At the DFT-PBEsol level, trigonal CrMo5N8W2 in P3m1 shows a bulk modulus K of 384 GPa.
According to DFT-PBEsol, orthorhombic AuPdSr2Zn2 in Pmc2_1 has a bulk modulus K of 60 GPa.
According to MACE-MPA-0 (machine-learned potential), rhombohedral AgPt3Sr12 in R-3 has a bulk modulus K of 18 GPa.
According to MACE-MPA-0 (machine-learned potential), rhombohedral C3PZr4 in R-3m has a bulk modulus K of 202 GPa.
According to MACE-MPA-0 (machine-learned potential), orthorhombic CrFeMo in Cmmm has a bulk modulus K of 216 GPa.
According to PET-OMat-S (machine-learned potential), monoclinic GeNi2Pd2Ru4Si7 in Cm has a bulk modulus K of 170 GPa.
At the PET-OMAD-S (machine-learned potential) level, monoclinic Au2Cu2Pd in C2/m shows a bulk modulus K of 167 GPa.
At the DFT-r2SCAN level, tetragonal KTe4Y in P4/nbm shows a bulk modulus K of 29 GPa.
At the PET-OMAD-S+D3(BJ) (machine-learned potential) level, TaTe4Cl in C2/c shows a bulk modulus K of 39 GPa.
At the PET-OMAD-S+D3(BJ) (machine-learned potential) level, InGaS2 in P63mc shows a bulk modulus K of 41 GPa.
According to EAM (force field), rhombohedral Ni3Pt in R-3m has a bulk modulus K of 211 GPa.
At the SevenNet-0 (machine-learned potential) level, tetragonal CuPd2V in P4/mmm shows a bulk modulus K of 141 GPa.
At the SevenNet-l3i5 (machine-learned potential) level, orthorhombic AlGe3Ni2 in C222_1 shows a bulk modulus K of 121 GPa.
At the PET-OMAD-S (machine-learned potential) level, orthorhombic C2GeSi8Sn5 in Amm2 shows a bulk modulus K of 75 GPa.
According to SOGGA, tetragonal HgMg2S4Zn in I-42m has a bulk modulus K of 64 GPa.
At the DFT-PBEsol level, tetragonal ordered MgS0.2Te0.8 in I-4m2 shows a bulk modulus K of 39 GPa.
At the MACE-MPA-0 (machine-learned potential) level, KMnSbI6 in P312 shows a bulk modulus K of 10 GPa.
According to PET-OMAD-S (machine-learned potential), monoclinic AsPRh in P2_1/c has a bulk modulus K of 149 GPa.
According to DFT-r2SCAN, hexagonal Ag3Gd3GeSi2 in P-62m has a bulk modulus K of 89 GPa.
According to EAM (force field), Co2Cu4AgAl in Pmm2 has a bulk modulus K of 107 GPa.
At the rVV10 level, trigonal Al2Mg2S3Te2 in P-3m1 shows a bulk modulus K of 37 GPa.
At the DFT-PBEsol level, monoclinic Mg6SSe4Te in Cm shows a bulk modulus K of 47 GPa.
At the DFT-PBEsol level, triclinic AuCuSn3 in P-1 shows a bulk modulus K of 79 GPa.
At the MACE-MPA-0 (machine-learned potential) level, tetragonal Co4Cu2Nb3Ta3 in I4/mmm shows a bulk modulus K of 175 GPa.